Simulation summary

According to HSE, Mg2CuInSe4 in P1, triclinic (Cm configuration, 54% heteroatomic pairs) (remark: doubtful: it includes the strain energy of another functional's geometry) has an E_rel (reference: Cm ordering, 46% unlike pairs) of 17.09 meV atom⁻¹.
At the RPA@r²SCAN level, SrMg3PbN4 in P1, triclinic (Cm configuration, 36% heteroatomic pairs) (remark: doubtful: a label or description may not fit the structure that was computed) shows an E_rel (reference: Cm ordering, 46% unlike pairs) of -0.134 meV atom⁻¹.
According to r²SCAN+rVV10, Pt2S2SeTe in P1 (Cm order with 54% unlike pairs) (remark: doubtful: it includes the strain energy of another functional's geometry) has an E_rel (reference: Cm ordering, 46% unlike pairs) of -10.81 meV atom⁻¹.